DFT results

Calculations on LaZnSi [P-6m2, #187] (spin-orbit: if heavy) with phonons alone in r2SCAN, at 300 K yield a phonon-limited resistivity at 300 K in r2SCAN, with any correction for spin-orbit coupling of 62.24 μΩ cm and a mean free path of electrons at 300 K of 3.4 nm. With phonons alone in r2SCAN, at 300 K, we obtain for LaZn<sub>12</sub>Al [Fm-3c, #226] (spin-orbit: if heavy) a phonon-limited resistivity at 300 K in r2SCAN, with any correction for spin-orbit coupling of 23.16 μΩ cm and a mean free path of electrons at 300 K in r2SCAN, with any correction for spin-orbit coupling of 10.2 nm. Calculations on Na<sub>2</sub>Ca<sub>2</sub>N [P-3m1, #164] (spin-orbit: if heavy) with phonons alone in r2SCAN, at 300 K yield a phonon-limited resistivity at 300 K in r2SCAN, with any correction for spin-orbit coupling of 6.49 μΩ cm and a mean free path of electrons at 300 K in r2SCAN, with any correction for spin-orbit coupling of 32.8 nm. Calculations on ScMg<sub>7</sub>N<sub>2</sub> [P-3m1, #164] (spin-orbit: if heavy) with phonons alone in r2SCAN, at 300 K yield a phonon-limited resistivity at 300 K in r2SCAN, with any correction for spin-orbit coupling of 13.17 μΩ cm and a mean free path of electrons at 300 K in r2SCAN, with any correction for spin-orbit coupling of 17.0 nm. With phonons alone in r2SCAN, at 300 K, we obtain for Ti<sub>2</sub>GaC [R-3m, #166] (spin-orbit: if heavy) a phonon-limited resistivity at 300 K in r2SCAN, with any correction for spin-orbit coupling of 15.42 μΩ cm and a mean free path of electrons at 300 K in r2SCAN, with any correction for spin-orbit coupling of 10.7 nm. With phonons alone in r2SCAN, at 300 K, we obtain for Ba5ZrNb3O13 [I4mm] (spin-orbit: if heavy) a phonon-limited resistivity at 300 K in r2SCAN, with any correction for spin-orbit coupling of 29.78 μΩ cm and a mean free path of electrons at 300 K in r2SCAN, with any correction for spin-orbit coupling of 9.0 nm. Calculations on Nb<sub>3</sub>Be<sub>2</sub>Ge<sub>2</sub> [Immm, #71] (spin-orbit: if heavy) with phonons alone in r2SCAN, at 300 K yield a phonon-limited resistivity at 300 K in r2SCAN, with any correction for spin-orbit coupling of 25.34 μΩ cm and a mean free path of electrons at 300 K in r2SCAN, with any correction for spin-orbit coupling of 7.0 nm. With the Boltzmann equation for a metal (on r2SCAN's electron-phonon coupling, with PBEsol's spin-orbit correction), we obtain for Ni<sub>2</sub>IrSn<sub>4</sub> [R-3m, #166] (spin-orbit: if heavy) a phonon-limited resistivity at 300 K in r2SCAN, with any correction for spin-orbit coupling of 10.20 μΩ cm, a phonon-limited resistivity at 300 K along the best direction of 8.07 μΩ cm, a ratio of the highest to the lowest resistivity by direction of 2.67, a mean free path of electrons at 300 K in r2SCAN, with any correction for spin-orbit coupling of 13.1 nm, a Drude lifetime of the electrons at 300 K in r2SCAN, with any correction for spin-orbit coupling of 16.0 fs and a resistivity at 300 K of a square wire 8 nm wide in r2SCAN, with any correction for spin-orbit coupling of 19.7 μΩ cm. Calculations on Zr2SiSe [P63/mmc] (spin-orbit: if heavy) with phonons alone in r2SCAN, at 300 K yield a phonon-limited resistivity at 300 K in r2SCAN, with any correction for spin-orbit coupling of 28.47 μΩ cm and a mean free path of electrons at 300 K in r2SCAN, with any correction for spin-orbit coupling of 11.0 nm. Calculations on ScTaCN [P4/mmm, #123] (spin-orbit: if heavy) with the Boltzmann equation for a metal (on r2SCAN's electron-phonon coupling, with PBEsol's spin-orbit correction) yield a phonon-limited resistivity at 300 K in r2SCAN, with any correction for spin-orbit coupling of 16.48 μΩ cm, a phonon-limited resistivity at 300 K along the best direction of 13.82 μΩ cm, a ratio of the highest to the lowest resistivity by direction of 1.32, a mean free path of electrons at 300 K in r2SCAN, with any correction for spin-orbit coupling of 7.0 nm, a Drude lifetime of the electrons at 300 K in r2SCAN, with any correction for spin-orbit coupling of 7.7 fs and a resistivity at 300 K of a square wire 8 nm wide in r2SCAN, with any correction for spin-orbit coupling of 20.4 μΩ cm. With the Boltzmann equation for a metal (on r2SCAN's electron-phonon coupling, with PBEsol's spin-orbit correction), we obtain for Lu<sub>4</sub>SiAsSe<sub>2</sub> [I-4m2, #119] (spin-orbit: if heavy) a phonon-limited resistivity at 300 K in r2SCAN, with any correction for spin-orbit coupling of 18.21 μΩ cm, a phonon-limited resistivity at 300 K along the best direction in r2SCAN, with any correction for spin-orbit coupling of 16.81 μΩ cm, a ratio of the highest to the lowest resistivity by direction in r2SCAN, with any correction for spin-orbit coupling of 1.30, a mean free path of electrons at 300 K in r2SCAN, with any correction for spin-orbit coupling of 14.7 nm, a Drude lifetime of the electrons at 300 K in r2SCAN, with any correction for spin-orbit coupling of 18.4 fs and a resistivity at 300 K of a square wire 8 nm wide in r2SCAN, with any correction for spin-orbit coupling of 34.1 μΩ cm.